Calculated properties

Calculations on the (111) cubic AuGa2 surface in Fm-3m (3.5 Å film) with GGA-PBEsol (remark: doubtful) yield a work function Φ of 4.24 eV.
Calculations on the (110) tetragonal Mg3Sc4Hf surface in P4/mmm (11.4 Å film) with MGGAC yield a work function Φ of 3.43 eV.
With rMS-RPBEl, we obtain for the (001) monoclinic YAu4 surface in C2/m (9.4 Å film) a work function Φ of 4.65 eV.
With mBEEF, we obtain for the (010) orthorhombic MoPt5 surface in Cmmm (17.7 Å film) a work function Φ of 5.36 eV.
Calculations on the (001) tetragonal Pd4Ni surface in I4/mmm (9.3 Å film) with r²SCAN yield a work function Φ of 5.07 eV.
With GGA-PBEsol, we obtain for the (11-20) trigonal CoAg2Cu3 surface in P-3m1 (8.0 Å film) a work function Φ of 4.40 eV.
With HSE, we obtain for the (10-10) rhombohedral CaScSe2 surface in R-3m (6.8 Å film) a work function Φ of 3.73 eV.
Calculations on the (101) surface of Au5Sn4 in I4/m (11.3 Å film) with HSE yield a work function Φ of 4.45 eV.
With r²SCAN, we obtain for a (110) film of Nb5Pd4As4 (about 7 Å thick, with Ni for the outermost Pd) a work function Φ of 4.18 eV.
Calculations on the (11-20) hexagonal NbAu2 surface in P6/mmm (9.2 Å film) with r²SCAN yield a work function Φ of 5.04 eV.
Calculations on a (100)-oriented slab of YCu2Si2 (about 8 Å thick, with Au for the outermost Cu) with HISS yield a work function Φ of 4.42 eV.
Calculations on the (100) monoclinic Pd7Cu5 surface in C2/m (10.8 Å film) with r²SCAN yield a work function Φ of 4.94 eV.
Calculations on the (100) tetragonal SrAu2Zn2 surface in I4/mmm (6.3 Å film) with HSE yield a work function Φ of 3.60 eV.
Calculations on the (010) surface of Ba2SnGe in Amm2 (7.7 Å film) with GGA-PBEsol yield a work function Φ of 3.10 eV.
Calculations on the (110) tetragonal Mo4Rh5Zn surface in P4/mmm (7.7 Å film) with WC yield a work function Φ of 4.32 eV.
With BEEF-vdW, we obtain for the (100) surface of Zr2ZnIn in I4/mmm (4.3 Å film) a work function Φ of 3.84 eV.